DFT results

crystal; space group; functional; remark; energy of mixing ΔE_mix (reference states: RbO3Br and CsO3Br, both in space group R3m) [meV/atom]
CsRbO6Br2; R3m, #160; PBEsol+D3(BJ); doubtful: it includes the strain energy of another functional's geometry; 4.223